First-principles data

NdMnSbO (P4/nmm)
functional: DFT-r2SCAN
E_f: -1.93 eV/atom